{"formula": "fluorite-type lanthanum dihydride", "sg": "#225", "xc": "r2SCAN", "net magnetic moment [μB per atom]": 0.0}
{"formula": "NaCu4P2", "sg": "R-3m", "xc": "r2SCAN", "density [g/cm³]": 5.37, "cohesive energy [eV/atom]": 3.58, "states at Fermi level [per eV per atom]": 0.216}
{"formula": "Pb2TeI2", "sg": "P-3m1", "case": "carriers: electrons", "xc": "a model fitted to full electron-phonon transport (PBEsol, on bands fitted to HSE06's, with spin-orbit coupling)", "best power factor with electrons, as a mean over directions, by a model fitted to full matrix elements [μW/(cm K²)]": 6.1}
{"formula": "Hg2Cd", "sg": "#139", "case": "wavelength: 413, thickness: 10", "xc": "r2SCAN", "yellowness b*": 9, "chroma C*": 9, "share of sunlight that a flat surface absorbs [%]": 21, "transmittance of daylight through a film 10 nm thick [%]": 29, "width of the hyperbolic range of photon energy [eV]": 0.00, "contrast of the reflectance between polarisations at 413 nm [points]": 34}